{"formula": "production of NH2⁻ plus TiCl(NH2)2 by dissociative attachment of a free electron to vapor-phase TiCl(NH2)3", "xc": "PBE0-D3(BJ)//ωB97X-D3(BJ)", "remark": "not checked against measurements", "thermochemical threshold energy at 0 K [eV]": 2.91}